Computed values

Compound & Method & Remark & Rate per path of hopping in the easiest direction (25 °C) [s⁻¹] & Rate per path of hopping in the easiest direction (100 °C) [s⁻¹] & Rate per path of hopping in the easiest direction (250 °C) [s⁻¹] & Rate per path of hopping in the easiest direction (400 °C) [s⁻¹] \\
\hline
single Mo adatom on a coherently strained Ru bilayer on a substrate of Cu(111) & transition-state theory on r2SCAN+rVV10 & not checked against measurements; the adatom is partly embedded, or the surface buckles under it; probably depends on the cell's size; the slab's magnetism may be an artefact; the added element's arrangement is assumed; the prefactor is assumed, and may be tenfold off & 710 & 89000 & 2.4e+07 & 5.6e+08 \\